Calculated properties

| crystal | space group | case | theory | isotropic ¹⁷O hyperfine coupling a [MHz] | axial ¹⁷O hyperfine coupling b (A∥ = a + 2b) [MHz] | quadrupole coupling eQVzz/h of ¹⁷O [MHz] | field-gradient asymmetry η | net spin on the atom (in its Voronoi cell) [electrons] | net s spin on the atom (in its PAW sphere) [electrons] |
|---|---|---|---|---|---|---|---|---|---|
| β-Ga2O3 | C2/m | Mg on Ga's site next to Si on Ga's site, charge +1, spin 1/2, on the Ga site with 4 O at a mean 1.84 Å and the Ga site with 6 O at a mean 2.00 Å, about C1 symmetry, nucleus: O with 3 Ga at 1.85 to 1.94 Å, 2.72 Å from the atom with the most spin | HSE06 | -8.76 | -8.08 | 6.79 | 0.02 | 0.043 | 0.001 |